V3SnO8 (P2), +1.5% biaxial strain in the (100) plane; DFT (PBEsol); electronic DOS in a window of about ±0.4 eV centered on the Fermi energy: 0.446 states/eV per atom; spin polarization around the Fermi energy: 88.68 %; maximum spin magnetic moment on a single atom: 1.140 Bohr magnetons; ΔE vs. the undeformed cell: 4.015 meV/atom; mean in-plane stress (negative in compression): 4.418 GPa
Ag12CuIn3 (P4/mmm), -2.4% uniaxial strain along [110]; DFT (PBEsol); electronic DOS in a window of about ±0.4 eV centered on the Fermi energy: 0.304 states/eV per atom; stress along the uniaxial loading direction (positive for tension): -3.026 GPa